DFT results

Zr3Pd4Sb4 (space group P1), neutral Sb vacancy (site 3 of 4), 33-atom cell, from the pure elements; PBEsol; formation energy: 3.09 eV
ordered Zr0.5Ti0.5I2, neutral titanium-on-zirconium antisite defect in a sheet, 36 atoms per supercell, pure elements as reference; r²SCAN+D3(BJ)-ATM (remark: doubtful: it includes the strain energy of another functional's geometry); formation energy: 0.69 eV
Cd7HgSe7Te (space group P3m1, no. 156), neutral hydrogen interstitial, 48 atoms per supercell, pure elements as reference; PET-OMAD-S (machine-learned potential); formation energy: 1.16 eV
MgZnSnO4 (space group Imma), neutral O vacancy (next to 1 Mg, 2 Sn and 1 Zn), 28-atom cell, from the pure elements; r2SCAN; formation energy: 5.00 eV
TlCdZrF7 (space group Cmcm), neutral F vacancy (site 4 of 4), 40-atom cell, from the pure elements; r2SCAN (remark: doubtful: a label or description may not fit the structure that was computed); formation energy: 5.64 eV
Ni3InSnSe2 (space group R-3m), neutral Se interstitial, 28-atom cell, from the pure elements; PET-OMat-S (machine-learned potential); formation energy: 2.68 eV
SrMg6Zn4 (space group P-6m2), neutral Zn vacancy (8-fold site), 33-atom cell, from the pure elements; r²SCAN+D3(BJ)-ATM; formation energy: 1.18 eV
Al3As2InP2 (space group Pm, no. 6), neutral missing aluminum atom (site 2 of 3), 32 atoms per supercell, pure elements as reference; PET-OMat-S+D3(BJ) (machine-learned potential); formation energy: 3.11 eV
Pd3Au4Cu (space group C2/m), neutral Pd vacancy (next to 8 Au and 4 Pd), 32-atom cell, from the pure elements; HSE06 (remark: doubtful: it includes the strain energy of another functional's geometry); formation energy: 1.09 eV
tantalum platinum selenide (TaPt3Se8) (space group P-3m1, no. 164), neutral missing selenium atom (site 4 of 4), 36 atoms per supercell, pure elements as reference; r²SCAN+D3(BJ); formation energy: 1.88 eV
strontium rhodium bismuth antimonide (Sr2Rh4BiSb3) (space group C222, no. 21), neutral missing strontium atom, 30 atoms per supercell, pure elements as reference; PBEsol; formation energy: 3.59 eV
K2ZnBr4 (space group P21/m), neutral K vacancy (site 1 of 2), 28-atom cell, from the pure elements; LDA (remark: doubtful: it includes the strain energy of another functional's geometry); formation energy: 4.88 eV
Cd2Hg4Se3Te3 (space group Cm, no. 8), neutral selenium-on-tellurium antisite defect (next to 1 Cd and 3 Hg), 36 atoms per supercell, pure elements as reference; HSE06 (remark: doubtful: it includes the strain energy of another functional's geometry); formation energy: -0.12 eV
Sr2CdTeO6 (space group C2/m), neutral O vacancy (3-fold site), 30-atom cell, from the pure elements; MACE-MPA-0+D3(BJ) (machine-learned potential); formation energy: 3.24 eV
ordered FeTe1.5Se0.5 (space group Pm, no. 6), neutral missing selenium atom, 24 atoms per supercell, pure elements as reference; PBEsol; formation energy: 3.38 eV
intermetallic MgPd5Ga2 (space group I4/mmm, no. 139), neutral magnesium-on-gallium antisite defect, 32 atoms per supercell, pure elements as reference; PBEsol; formation energy: 0.05 eV